With rev-vdW-DF2, we obtain for a two-dimensional structure of β-lead monoxide in Pbcm, no. 57 (layer number N = 1) a cleavage energy of 0.3 J/m2.

Calculations on a two-dimensional structure of rhombohedral In2S3 (indium sulphide) in R-3m, no. 166 (2-layer) with PBE+D3(BJ) yield a cleavage energy of 0.4 J/m2.

Calculations on a sheet of TiSTe in P3m1 (1 layer) with PBE+D3(BJ) yield a cleavage energy of 0.5 J/m2.

With r2SCAN+D3(BJ), we obtain for a two-dimensional structure of orthorhombic AgNO2 (silver(I) nitrite) in Imm2, no. 44 (3-layer) a cleavage energy of 0.6 J/m2.

Calculations on a two-dimensional structure of monoclinic Se4 Sn1 Ta1 in P2/m, no. 10 (layer number N = 1) with PBE+D3(BJ) yield a cleavage energy of 0.4 J/m2.

Calculations on a sheet of Hf4TiSnS12 in P-1 (1 layer) with rev-vdW-DF2 yield a cleavage energy of 0.3 J/m2.

With MACE-MPA-0+D3(BJ) (machine-learned potential), we obtain for a two-dimensional structure of monoclinic C2 Ge1 O4 Si3 in C2, no. 5 (layer number N = 1) a cleavage energy of 0.5 J/m2.

Calculations on a sheet of CaAsTe3 in R-3 (2 layers) with MACE-MPA-0+D3(BJ) (machine-learned potential) yield a cleavage energy of 0.4 J/m2.